{"formula": "RhAl (CsCl prototype), Σ3 (111)[11̄0] symmetric tilt grain boundary, Sn on Rh site", "case": "solute concentration at the boundary of 1 atom/0.61 nm²", "xc": "RPBE", "remark": "not checked against measurements; the solute relaxes over 1 Å off that site", "ΔE_seg for the lowest-energy segregation site, bulk RhAl substitutional reference (negative = attractive) [eV]": -2.25}